Calculated properties

Q: What does PET-OMat-S+D3(BJ) (machine-learned potential) give for W2Se3S (Cm) (+1.5% biaxial strain in the (100) plane)?
A: The strain-induced change in total energy is 6.135 meV atom⁻¹ and the average of the two in-plane principal stresses (tension taken as positive) is 3.320 GPa.

Q: What does DFT (PBEsol) give for MnCuCoNi5 (Pmmm, No. 47)?
A: The cell volume per atom is 10.7 Å3/atom.